First-principles data

V_Ge center in the near-interface region of SiO₂-on-Si₀.₇₅Ge₀.₂₅(001) with Si₀.₇₅Ge₀.₂₅ strained in plane to Si, 4.7 angstroms inside the Si₀.₇₅Ge₀.₂₅ from interface 2, at a site with 1 Ge and 3 Si bonds / DFT-HSE06 (remark: one site in one model; a nearby site is lower; a lower state of another sort isn't counted; this method missed its lab check) / effective correlation energy U for defect charge q = +1: 0.33 eV
Zn_Si substitutional defect near the amorphous SiO₂–amorphous InGaZnO₄ interface, model 2, layer: amorphous SiO₂, distance from interface 2: 1.6 Å, bonded atoms: 4 O / DFT-r2SCAN (remark: one site in one model; includes a wider rearrangement of the stack; not converged with the cell's size; the same calculation in HSE06 missed its lab check) / effective correlation energy U for defect charge q = -1: -0.63 eV
H_i close to the Si(111)–SiO₂ boundary, 0.8 Å deep in the Si from interface 1, bonds to 2 Si at charge +1 vs. 1 Si at charge -1 / DFT-r2SCAN (remark: one site in one model; its depth differs with its charge; the same calculation in HSE06 missed its lab check) / effective correlation energy U for defect charge q = 0: -0.13 eV
As on Ga's site near the interface of HfO2 on GaAs(110), 1.1 Å into the GaAs from interface 2, the lower (110) face of GaAs against HfO2, at a site bonded to 3 As + 1 O / HISS (remark: one site in one model; includes a wider rearrangement of the stack; the defect moves or rebonds away from this site; not converged with the cell's size; the same calculation in HSE06 missed its lab check) / effective correlation energy U for defect charge q = -1: -0.62 eV / effective correlation energy U for defect charge q = -2: 0.78 eV / effective correlation energy U for defect charge q = -3: 0.04 eV